DFT results

compound; case; functional; remark; In 3d core-level shift (CLS) from the mean In binding energy in the pristine film [eV]
InGaZnO4 (amorphous, low density, 4.75 g/cm³); "In atom (neighbours O at 2.03, 2.04, 2.07 and 2.25 Å; nearest metal Ga at 3.25 Å), no defects, quench #3"; LAK ΔSCF on r²SCAN geometries; "not checked against measurements; a learned potential made the glass"; 0.40